DFT results

Within DFT-r2SCAN, X2-Sc$_{2}$SiO$_{5}$ (at T = 300 K) is found to have a third- to second-order force ratio F$_{3}$/F$_{2}$ in percent at classical thermal displacements of 13, a four-phonon scattering as a percentage of all scattering of heat-carrying phonons of 9 and a percentage of lattice thermal conductivity from wave-like tunnelling of 24.
Na$_{2}$ReO$_{3}$ (P6$_{3}$/mcm, #193) (at T = 300 K) was studied in DFT-r2SCAN, where its third- to second-order force ratio F$_{3}$/F$_{2}$ in percent at classical thermal displacements equals 16, its four-phonon scattering as a percentage of all scattering of heat-carrying phonons equals 12 and its percentage of lattice thermal conductivity from wave-like tunnelling equals 8.
Hf$_{3}$NiPd$_{3}$As$_{4}$ (Pm, #6) (at T = 300 K) was studied in DFT-r2SCAN, where its third- to second-order force ratio F$_{3}$/F$_{2}$ in percent at classical thermal displacements equals 18, its four-phonon scattering as a percentage of all scattering of heat-carrying phonons equals 5 and its percentage of lattice thermal conductivity from wave-like tunnelling equals 5.
Within r2SCAN+rVV10, BaYAgSe$_{3}$ (Cmcm, #63) (at T = 300 K) is found to have a third- to second-order force ratio F$_{3}$/F$_{2}$ in percent at classical thermal displacements of 21, a four-phonon scattering as a percentage of all scattering of heat-carrying phonons of 11 and a percentage of lattice thermal conductivity from wave-like tunnelling of 7.